DFT results

## Na-substituted SrHfO3 perovskite (2 Na replacing Sr, 1 O vacancy, 8-f.u. cell), min-energy config. found, stress = 0, SG Pm, axes a_pc ≤ b_pc ≤ c_pc
PBEsol on r²SCAN+rVV10 geometries results
remark: not checked against measurements
mean Born effective charge of Hf along a: 5.62 e
mean Born effective charge of Hf along b: 5.66 e
mean Born effective charge of Hf along c: 5.18 e
mean Born effective charge of O along a: -2.69 e
mean Born effective charge of O along b: -2.70 e
mean Born effective charge of O along c: -2.56 e